formula & space group & case & theory & remark & result \\
\hline
vacuum-separated HfO$_{2}$ (112) slab containing 10 cation planes and constructed from the tetragonal structure (space group P42/nmc) & - & indexed with a = 3.6 Å, b = 3.6 Å, c = 5.2 Å, no adsorbates & r2SCAN+rVV10 & not checked against measurements; the film left that phase as it relaxed, and what it became depends on the search & surface excess energy per unit area relative to the parent crystal, averaged over both sides 1.718 J/m2; ΔE vs. bulk monoclinic (P21/c) 517.6 meV per cation; abs. face-to-face vacuum-level offset 0.01 eV \\
IGZO & #10 & Si atom occupying a Ga lattice site next to antisite Zn on the Ga sublattice, Ga and Zn ordered in rows, charge +1, spin 1/2, about C1 symmetry, nucleus: O with 2 Ga at 1.91 to 2.14 Å and 2 Zn at 1.98 to 2.01 Å, 2.64 Å from the atom with the most spin & DFT-HSE06 & - & ¹⁷O isotropic hyperfine coupling constant -11.5 MHz; ¹⁷O axial hyperfine parameter b with A∥ = a + 2b -11.2 MHz; ¹⁷O C$_{Q}$ -2.47 MHz; asymmetry of the EFG tensor 0.84; net spin within the atom's Voronoi cell 0.062 electrons; integrated s spin density inside the atomic PAW sphere 0.002 electrons \\
C54 titanium disilicide & #70 & Ta atom occupying a Ti lattice site next to a Ti vacancy defect, in the most stable geometry along its diffusion pathway & RPBE & a rival form or path lies close; not checked against measurements & Ω$_{rel}$ -2.7 Å³ \\
OH-terminated amorphous SiO$_{2}$ (4.1 OH nm⁻²) & - & N atom (in C7H11NZr; bonded to 2 C and Zr; accepting an H bond from O) of the adsorbed product of the step O-H* + O-Zr(C5H5)(NMe2)2* → (O)2Zr(C5H5)(NMe2)* + HNMe2 (earlier: ZrCp(NMe2)3 binds at O-H and loses NMe2 as HNMe2), adsorbed at a surface density of 0.69 × 10¹⁴ per cm² & r2SCAN ΔSCF on r2SCAN+rVV10 geometries & its lab check passed, but had no case like this; one small patch, and a learned potential made the glass; the surface is metastable, as it has a lower form; the product may have lower forms & BE(N 1s) relative to E$_{vac}$ of the surface prior to adsorption (single-line experimental calibration) 403.85 eV \\
bare α-Al2O3(0001) & - & recoil ejection of Al from the surface, single trajectory, Al bonded to 6 O atoms of the slab and 1.01 Å lower than the highest atom, given 25.2 eV of kinetic energy along the outward normal, 1.37 nm² supercell, T = 0 K & r2SCAN molecular dynamics & - & vertical rise Δz of Al at 89.08 fs 6.51 Å \\
bare Ru(0001) & - & reaction MoCl5 → MoCl4* + Cl* at a full inhibitor layer of ethanol (bound by EtOH → C2H5O* + ½ H2; 5.7 per nm²), less one molecule per cell,, 1.57 nm² cell & r2SCAN+rVV10 & an unconfirmed saddle; the inhibitors move aside, over an unknown barrier & interatomic distance between the reacting molybdenum and chlorine atoms at the transition state 3.13 Å; interatomic distance between the reacting chlorine and ruthenium atoms at the transition state 2.41 Å \\
amorphous Si2N2O with 1.7 NH2, 3.4 OH and 3.4 NH per nm² & - & C atom (in C5HF6O2, which has no bond to the surface; bonded to O and 2 C; one of 2 alike) of reacted hexafluoroacetylacetone (enol) (split into C5HF6O2 (with no bond to the surface) and H (on N)), adsorbed at a surface density of 0.85 × 10¹⁴ per cm² & PBEsol ΔSCF on r2SCAN+rVV10 geometries & its lab check passed, but had no case like this; one small patch, and a learned potential made the glass; the surface is metastable, as it has a lower form; other products may be lower & BE(C 1s) relative to E$_{vac}$ of the surface prior to adsorption (single-line experimental calibration) 291.63 eV \\
hydrogenated amorphous silicon carbonitride (SiCN:H) with 39% H (modelled as Si36N22C28H54) & - & reaction Si-H + HBr → Si-Br + H2 of one molecule with one Si-H bond, at one 1.49 Å bond picked for a low product, with the attacked Si bonded to 1 H and 3 N, and the leaving H to 1 Si & transition-state theory on r2SCAN+rVV10 & not checked against measurements; the glass is a bond-switching model; other bonds change too; no tunnelling or back reaction & log10 of the pre-exponential factor in s⁻¹ at 25 °C, including the zero-point contribution 13.3; decadic logarithm of the rate coefficient in s⁻¹ for a molecule in the site neighbouring the bond at 400 °C 8.3; log10 per-bond rate (s⁻¹, equilibrated with 1 bar of gas, 400 °C) -1.2; log10 of the pre-exponential factor in s⁻¹ at 400 °C, including the zero-point contribution 13.4; decadic logarithm of the rate coefficient in s⁻¹ for a molecule in the site neighbouring the bond at 900 °C 10.6; log10 per-bond rate (s⁻¹, equilibrated with 1 bar of gas, 900 °C) 2.1 \\
VRh3 & Pm-3m & r2SCAN structure & LAK + Boltzmann transport with a constant mean free path & the same calculation in r2SCAN missed its lab check & Hall carrier density at 295 K from the absolute value of the average Hall coefficient 9.36 ×10²² cm⁻³; Hall mobility at 295 K divided by the mean free path in nm 0.709 cm2/V·s \\
BuSH adsorbed on bare Cu(111) & - & associative (non-dissociative) adsorption at 1.14 nm⁻² & rev-vdW-DF2 & the same calculation in r2SCAN+rVV10 missed its lab check & electronic adsorption energy ΔE$_{ads}$, exothermic negative -0.93 eV \\
the reaction Co(CH2CHCH2)(CO)* → Co(CO)* + CH2CHCH2* on Co(0001) & - & - & harmonic transition-state theory on rev-vdW-DF2 & this method missed its lab check on barriers; DFT didn't follow the whole path & log10(k$_{1}$/s⁻¹), forward step, T = 200 °C 7.2; log10(k$_{1}$/s⁻¹), forward step, T = 300 °C 8.1; log10(k$_{1}$/s⁻¹), forward step, T = 400 °C 8.8; common logarithm of the rate constant of the back reaction in s⁻¹ per site, at 300 °C and unit coverages 8.4 \\
Sr$_{2}$Pd$_{3}$P$_{3}$ & #71 & r²SCAN geometry, a < b < c setting & DFT-PBEsol & - & ballistic conductance per unit area across the (111) plane 0.330 ×10¹⁵ S/m² \\
free pair of neutral tin and tantalum atoms & - & state: lowest found, energy reference: free atoms & scalar-relativistic MP2 & not checked against measurements; lacks spin-orbit coupling, which matters here & interatomic potential energy U(r) at r = 2 Å 1.307 eV; interatomic potential energy U(r) at r = 2.2 Å -1.137 eV; interatomic potential energy U(r) at r = 2.4 Å -1.466 eV \\
Ce-doped t-HfO$_{2}$ (P42/nmc, 6.25% Ce on cation sites) & - & lattice-matched to the polar phase's (001) plane under -2% biaxial strain, own minimum-energy orientation, cation disorder from a single Hf$_{30}$Ce$_{2}$O$_{64}$ SQS & r2SCAN+rVV10 & - & volumetric mass density 10.420 g cm⁻³; effective polar vibrational mode frequency 162 cm-1 \\
AlCl adsorbed on Mo(111) & - & slab cell with a surface area of 1.2 nm² & RPBE//rev-vdW-DF2 & not checked against measurements; at best metastable in rev-vdW-DF2 & E$_{ads}$ per adsorbate at 0.8 nm⁻² (average, negative = bound) -3.05 eV \\
the gas-phase reaction Ag(nacnac) → Ag + nacnac & - & nacnac: N,N'-dimethyl-2,4-pentanediiminato & ωB97M-V//PBE0-D3(BJ) & not checked against measurements & bond dissociation enthalpy at 298 K 219.3 kJ mol⁻¹; Gibbs free energy change of the reaction at 298 K and 1 bar 173 kJ mol⁻¹; Gibbs free energy change of the reaction at 500 K and 1 bar 141 kJ mol⁻¹; Gibbs free energy change of the reaction at 700 K and 1 bar 110 kJ mol⁻¹ \\
H-covered Si(110) & - & reaction SiHCl(g) + H* → SiH2Cl* (insertion in a surface bond) at a surface Si atom, in-plane supercell area 1.25 nm² & r2SCAN+rVV10 & not checked against measurements & activation energy from the adsorbed state 0.10 eV; E$_{TS}$ − E(separated reactants) -0.67 eV; reverse barrier height E$_{b}$,rev 1.79 eV \\
SiH$_{2}$(ads) on clean W(110) & - & associative (non-dissociative) adsorption at 0.88 nm⁻² & vdW-DF2 & the same calculation in r2SCAN+rVV10 missed its lab check; at best metastable, as a reacted form is lower in r2SCAN+rVV10 & electronic adsorption energy ΔE$_{ads}$, exothermic negative -3.44 eV \\
gaseous SiH2(OH2) & - & name: aquadihydridosilicon & r2SCAN-D4//ωB97X-D3(BJ) & not checked against measurements & vertical ionization energy 7.89 eV; ionization energy (adiabatic) 7.15 eV; adiabatic electron affinity (anion is a weakly bound complex of fragments) 1.16 eV; VDE of the anion (dissociated into weakly bound fragments) 1.83 eV \\
a-In–Ga–Zn–O with cation ratio In:Ga:Zn = 1:4:1 & - & O atom (bonded to 1 In and 2 Ga; 2.94 Å from the defect) at an O vacancy (charge +2; the missing O was bonded to 3 Ga; nearest metals Ga at 1.8 Å, Ga at 2.1 Å, Ga at 2.3 Å, In at 2.8 Å and Ga at 3.3 Å) & HSE06 on r2SCAN geometries & such values missed their lab check; a learned potential made the glass; includes a lasting rearrangement of the glass & C_Q(¹⁷O) 6.19 MHz \\
gas-phase dissociative electron attachment e⁻ + CF3C≡CH → CF3CC + H⁻ & - & parent molecule: 3,3,3-trifluoropropyne & CCSD(T)//ωB97X-D3(BJ) & not checked against measurements & thermochemical reaction threshold ΔE(0 K) 5.04 eV \\
the gas-phase reaction SeMe(NHMe) → SeMe + NHMe & - & - & a collision-limit estimate on r2SCAN-D4//PBE0-D3(BJ) & not checked against measurements & log10 k$_{∞}$ (s⁻¹), upper bound, 200 °C -3.8; log10 k$_{∞}$ (s⁻¹), upper bound, 300 °C 0.0; log10 k$_{∞}$ (s⁻¹), upper bound, 400 °C 2.7 \\
cyclo-CH$_{2}$CH$_{2}$CH$_{2}$CHCH adsorbed on the Ni/Si-terminated NiSi(111) surface & - & - & RPBE//rev-vdW-DF2 & the same calculation in rev-vdW-DF2 missed its lab check & adsorbate binding energy (negative = attractive) -0.74 eV; formation energy referenced to gas-phase CH$_{4}$ and H$_{2}$ 4.63 eV \\
β-silicon nitride & - & Y atom occupying a Si lattice site, charge +1, spin 1, about Cs symmetry, nucleus: N with 3 Si at 1.74 to 1.78 Å, 2.78 Å from the atom with the most spin, mean of 2 alike & DD-PBE0 on HSE06 geometries & - & a$_{iso}$(¹⁴N) 3.97 MHz; ¹⁴N anisotropic hyperfine constant b (A∥ = a + 2b) 3.09 MHz; ¹⁴N quadrupole coupling constant e²qQ/h -1.37 MHz; net spin within the atom's Voronoi cell 0.105 electrons \\
gas-phase dissociation Me2O⁺ → OCH3⁺ (rearranged) + CH3 & - & parent molecule: dimethyl ether & ωB97M-V//ωB97X-D3(BJ) & not checked against measurements & D(0 K) 0.93 eV \\
reaction IrCp(CO)2* → IrCp(CO)* + CO* on Ir(111) & - & - & r2SCAN+rVV10//rev-vdW-DF2 & the same calculation in rev-vdW-DF2 missed its lab check & barrier height from the adsorbed reactant to the transition state 0.30 eV; TS energy vs. gas-phase reactant -3.79 eV \\
4H-silicon carbide & #186 & W in an interstitial position, 4H polytype, charge +2, atom: W with 6 C at 2.09 to 2.42 Å and 6 Si at 2.24 to 2.66 Å, part of the defect & HSE06 ΔSCF on r2SCAN geometries & such values missed their lab check, which had only other elements & W 4f XPS chemical shift vs. interstitial W (q = 0) 2.39 eV \\
N on O's site with added F near the interface of amorphous SiO2 on amorphous InGaZnO4 (model 2) & - & 6.4 Å into the amorphous InGaZnO4 from interface 1 & DFT-HSE06 & one site in one model; the glass itself may hold the carrier; includes a wider rearrangement of the stack; an unsure charge correction; its depth differs with its charge; this method missed its lab check & E(+3/-2) − E$_{V}$, with E$_{V}$ of amorphous InGaZnO$_{4}$ 1.66 eV \\
reaction CFClBr(g) → CFBr(g) + Cl(g) & - & - & r2SCAN-D4//ωB97X-D3(BJ) & not checked against measurements & bond dissociation energy (BDE) at 0 K 2.83 eV \\
gas-phase ion-pair formation e⁻ + HCl → Cl⁻ + H⁺ + e⁻ & - & - & B2GP-PLYP-D3(BJ)//ωB97X-D3(BJ) & not checked against measurements & thermochemical reaction threshold ΔE(0 K) 14.32 eV \\
O vacancy near the interface of SiO$_{2}$ on Si$_{0.75}$Ge$_{0.25}$(001) strained to Si & - & 0.1 Å into the amorphous SiO2 from interface 1, total charge 0, reaction: Si-Si + H2O → Si-OH + H-Si & DFT-r2SCAN & one path at one site in one model; only H's modes are counted, with one too many at the saddle; not checked against measurements & ΔZPE of the forward barrier for H -0.124 eV; ZPE correction to the forward barrier (D) -0.088 eV; ΔE$_{ZPE}$,rev (H) -0.044 eV; ΔE$_{ZPE}$,rev (D) -0.031 eV; ΔZPE of reaction for H -0.080 eV; ZPE correction to ΔE$_{rxn}$ with D in place of H -0.057 eV \\
single Cu adatom on Sn-substituted Ta(110) (Sn in 1/4 of the top layer) & - & - & r2SCAN+rVV10 & this method missed its lab check on metal adatoms; the added element's arrangement is assumed & adsorption energy relative to the free atom (negative = bound) -3.713 eV \\